Simulation summary

Compound  Space group  System  Functional  Remark  Result
Cu3Nb2O8  P-1  Cr substituting for Cu (site 1 of 2), 1 in 6  HSE06  not the ground state  theoretical HOMO-LUMO gap 0.365 eV; net μ_spin per cell 7 μB; largest atomic spin magnetic moment 2.579 μB
orthorhombic lanthanum tantalate  -  Ir atom occupying a Ta lattice site, 1 in 4  vdW-DF2  -  theoretical HOMO-LUMO gap 0.405 eV
Ag2Te2Se  #2  neutral H interstitial, 30-atom cell  r²SCAN  -  theoretical HOMO-LUMO gap 0.000 eV
SnAu2F8  -  Hg atom occupying an Au lattice site in a sheet, 1 in 6  HSE12s  -  theoretical HOMO-LUMO gap 2.317 eV; net μ_spin per cell 1 μB; largest atomic spin magnetic moment 0.583 μB
Cs2NaMnH6  #164  neutral vacancy on the H sublattice, 30-atom cell  HSE06  -  theoretical HOMO-LUMO gap 1.976 eV; net μ_spin per cell 9 μB; largest atomic spin magnetic moment 3.808 μB
In2Ga6AsSb7  #1  -  r²SCAN  -  theoretical HOMO-LUMO gap 0.000 eV
Ag2SnSSe2  #8  Mg atom occupying an Ag lattice site, 1 in 12  N12  -  theoretical HOMO-LUMO gap 0.000 eV
K2ScTlBr6  #146  neutral vacancy on the Br sublattice (site 2 of 2), 30-atom cell  HSE06  -  theoretical HOMO-LUMO gap 0.050 eV; net μ_spin per cell 1 μB; largest atomic spin magnetic moment 0.545 μB
K2CdSnS4  #5  I atom occupying a S lattice site (site 2 of 2), 4.17% I  r2SCAN0  -  theoretical HOMO-LUMO gap 2.117 eV; net μ_spin per cell 1 μB; largest atomic spin magnetic moment 0.274 μB
Ga3P2As  #186  neutral vacancy on the As sublattice, 36-atom cell  M08-SO  -  theoretical HOMO-LUMO gap 0.000 eV; largest atomic spin magnetic moment 0.153 μB
chalcopyrite AGS  #122  Te atom occupying an Ag lattice site, 25% Te  HSE06  -  theoretical HOMO-LUMO gap 0.693 eV; net μ_spin per cell 1 μB; largest atomic spin magnetic moment 0.389 μB
Hg3Zn5S3Se5  #156  -  LDA  -  theoretical HOMO-LUMO gap 0.000 eV
SnGe6  #2  neutral Ge on the Sn site, 28-atom cell  HSE06  -  theoretical HOMO-LUMO gap 0.200 eV
SbTe  P-3m1  Mn substituting for Sb (site 1 of 3), 1 in 18  rVV10  doubtful: the moment doesn't fit the electron count, so bands are partly filled on this k-mesh  theoretical HOMO-LUMO gap 0.000 eV
InAl5AsSb5  #156  Pb atom occupying an Al lattice site (site 1 of 5), 1 in 20  GGA-PBEsol  doubtful: the moment doesn't fit the electron count, so bands are partly filled on this k-mesh  theoretical HOMO-LUMO gap 0.000 eV
Mo4SSe6Te  #6  neutral vacancy on the Mo sublattice (site 3 of 4), 24-atom cell  LDA  doubtful: the cell, or its vacuum, may be too small for this result  theoretical HOMO-LUMO gap 0.000 eV
Y3In3ZrTe8  #166  neutral Zr on the In site, 30-atom cell  HSE06  doubtful: the moment doesn't fit the electron count, so bands are partly filled on this k-mesh  theoretical HOMO-LUMO gap 0.000 eV; net μ_spin per cell 2.501 μB; largest atomic spin magnetic moment 1.341 μB
clinopyroxene magnesium metagermanate  #15  P atom occupying an O lattice site (site 2 of 3), 1 in 24  LDA  -  theoretical HOMO-LUMO gap 0.337 eV
CdSnPAs  #1  Se atom occupying a P lattice site, 1 in 10  GGA-PBEsol  -  theoretical HOMO-LUMO gap 0.000 eV
Pb4Sn2Se5Te  #156  neutral vacancy on the Se sublattice (site 5 of 5), 36-atom cell  LDA  -  theoretical HOMO-LUMO gap 0.000 eV
monoclinic H2CdO2  -  Ag atom occupying a Cd lattice site, 1 in 6  HSE06  -  theoretical HOMO-LUMO gap 2.183 eV; net μ_spin per cell 1 μB; largest atomic spin magnetic moment 0.539 μB
glaserite-type Rb3NaRu2O8  -  N atom occupying an O lattice site (2-fold site), 1 in 24  HSE06  -  theoretical HOMO-LUMO gap 1.626 eV; net μ_spin per cell 11 μB; largest atomic spin magnetic moment 1.135 μB
orthorhombic palladium diselenide  -  Zr atom occupying a Pd lattice site, 1 in 8  HSE06  doubtful: it relaxed to a cell whose proportions differ from the given one's by over 8%  theoretical HOMO-LUMO gap 0.000 eV
CuGa2AsSe2  #119  Sn atom occupying an As lattice site, 1 in 9  r2SCAN+D3(BJ)-ATM  -  theoretical HOMO-LUMO gap 0.000 eV
MgPd3O6  #65  Na atom occupying a Mg lattice site, 1 in 4  MVS  -  theoretical HOMO-LUMO gap 0.000 eV
ZrPtS3Te  #156  Sb atom occupying a Pt lattice site, 1 in 4  LDA  -  theoretical HOMO-LUMO gap 0.000 eV
InGa3PSb3  Amm2  Se substituting for Sb (next to 3 Ga and 1 In), 1 in 12  r2SCAN+SOC  -  theoretical HOMO-LUMO gap 0.000 eV
In2Al3P3Sb2  #160  Ge atom occupying an In lattice site (next to 1 P and 3 Sb), 1 in 8  GGA-PBEsol  -  theoretical HOMO-LUMO gap 0.000 eV
In6GaP4As3  #8  S atom occupying an As lattice site (next to 4 In), 1 in 9  LDA  -  theoretical HOMO-LUMO gap 0.000 eV
Ga6Al2As7Sb  #25  neutral vacancy on the Al sublattice, 32-atom cell  DD-PBE0  -  theoretical HOMO-LUMO gap 0.000 eV
Ga6PAs2Sb3  #1  -  TPSS  -  theoretical HOMO-LUMO gap 0.000 eV
In2SeS  P-3m1  neutral In vacancy (next to 1 In and 3 Se), 32-atom cell  LDA  -  theoretical HOMO-LUMO gap 0.000 eV